At the r²SCAN level, tetragonal Ba3Fe2O5Br2 in I4/mmm shows a density of 5.69 g/cm3, a ΔE vs. competing phases of 44 meV/atom and a cohesive energy per atom of 5.08 eV/atom.
At the GGA-PBE level, LaMn2Si2 in I4/mmm shows a density of 5.92 g/cm3, a ΔE vs. competing phases of -18 meV/atom, a cohesive energy per atom of 4.76 eV/atom and a N(EF) of 0.66 per eV per atom.
According to r²SCAN, Heusler Co2MnSi in Fm-3m has a density of 7.66 g/cm3, a ΔE vs. competing phases of -122 meV/atom, a cohesive energy per atom of 4.83 eV/atom and a N(EF) of 0.28 per eV per atom.
At the r²SCAN level, Sr3AlO4F in I4/mcm shows a density of 4.87 g/cm3, a ΔE vs. competing phases of -22 meV/atom and a cohesive energy per atom of 5.71 eV/atom.
According to r²SCAN, LaBr in R-3m has a density of 4.82 g/cm3 and a cohesive energy per atom of 4.14 eV/atom.
According to r²SCAN, tetragonal Nd2CrO4 in I4/mmm has a density of 6.88 g/cm3.
According to r²SCAN, trigonal Co5Si2 in P-3m1 has a density of 7.52 g/cm3, a ΔE vs. competing phases of 109 meV/atom, a cohesive energy per atom of 4.87 eV/atom and a N(EF) of 0.92 per eV per atom.
At the r²SCAN+rVV10 level, tetragonal YMnAsO in I4mm shows a density of 5.41 g/cm3, a ΔE vs. competing phases of 53 meV/atom, a cohesive energy per atom of 5.56 eV/atom and a N(EF) of 0.12 per eV per atom.